Simulation summary

With DFT-HSE06, we obtain for P_Si–C_N in disilicon dinitride oxide (Si2N2O) in Cmc2_1, #36 (charge +1, spin 1/2, about C1 symmetry, nucleus: P with 1 O at 1.56 Å, 2 N at 1.63 to 1.65 Å and 1 C at 1.73 Å, part of the defect, 1.73 Å from the atom with the most spin) (remark: the isotropic part lacks core polarization) an A_iso(³¹P) of -82.4 MHz and an anisotropic part of the ³¹P hyperfine tensor, (A∥ − a_iso)/2 of 3.91 MHz.
Calculations on an In_P center in zinc-blende indium phosphide in F-43m, #216 (charge -1, spin 1/2, about Cs symmetry, nucleus: P with 4 In at 2.54 to 2.57 Å, 4.32 Å from the atom with the most spin) with DD-PBE0 on HSE06 geometries (remark: the isotropic part lacks core polarization) yield an A_iso(³¹P) of 40.3 MHz and an anisotropic part of the ³¹P hyperfine tensor, (A∥ − a_iso)/2 of 12.9 MHz.
Calculations on P_Ge–Al_Ge in quartz-type germanium dioxide (charge +1, spin 1/2, about C1 symmetry, nucleus: P with 4 O at 1.52 to 1.55 Å, part of the defect, 4.12 Å from the atom with the most spin) with r²SCAN on HSE06 geometries (remark: HSE06, which gave the structure, may spread the hole too far; the isotropic part lacks core polarization) yield an A_iso(³¹P) of -0.85 MHz and an anisotropic part of the ³¹P hyperfine tensor, (A∥ − a_iso)/2 of 0.35 MHz.
Calculations on a Ge_P center in 3C-gallium phosphide (charge 0, spin 1/2, about C1 symmetry, nucleus: P with 4 Ga at 2.36 to 2.38 Å, 3.89 Å from the atom with the most spin) with DD-PBE0 on HSE06 geometries (remark: sensitive to the k-mesh; the isotropic part lacks core polarization) yield an A_iso(³¹P) of 22.1 MHz and an anisotropic part of the ³¹P hyperfine tensor, (A∥ − a_iso)/2 of 21.3 MHz.
Calculations on P_Si–B_Si in zircon-type hafnium silicate (charge -1, spin 1/2, about C1 symmetry, nucleus: P with 4 O at 1.60 to 1.68 Å, part of the defect and with the most spin) with DFT-HSE06 (remark: this charge is never the stable one; the isotropic part lacks core polarization) yield an A_iso(³¹P) of 2943 MHz and an anisotropic part of the ³¹P hyperfine tensor, (A∥ − a_iso)/2 of 131 MHz.
Calculations on P_N–Fe_Ga in hexagonal gallium nitride (charge +1, spin 2, about C3v symmetry, nucleus: P with 1 Fe at 2.22 Å and 3 Ga at 2.26 Å, part of the defect, 2.22 Å from the atom with the most spin) with r²SCAN on HSE06 geometries (remark: may be spin-contaminated; the isotropic part lacks core polarization) yield an A_iso(³¹P) of -3.27 MHz and an anisotropic part of the ³¹P hyperfine tensor, (A∥ − a_iso)/2 of -19.5 MHz.
Calculations on Mg on Si's site next to P on C's site in 4H-SiC in P63mc (4H polytype, charge 0, spin 1/2, on the quasi-cubic site of C and the quasi-cubic site of Si, about Cs symmetry, nucleus: P with 3 Si at 2.13 to 2.15 Å and 1 Mg at 2.34 Å, part of the defect, 3.22 Å from the atom with the most spin) with DFT-HSE06 (remark: rough, as it's sensitive to the k-mesh; the isotropic part lacks core polarization) yield an A_iso(³¹P) of 57.8 MHz and an anisotropic part of the ³¹P hyperfine tensor, (A∥ − a_iso)/2 of 14.6 MHz.